- NiOBr (space group Pmmn): rVV10 heat of formation -0.76 eV/atom
- MnFe2Ge3 (space group Cmmm): HSE06 (remark: doubtful) heat of formation 0.02 eV/atom
- Co3AgRu3 (space group I4mm): PET-OMat-S (machine-learned potential) heat of formation 0.26 eV/atom
- YAu2GaAl (space group P4/nmm): LAK heat of formation -0.65 eV/atom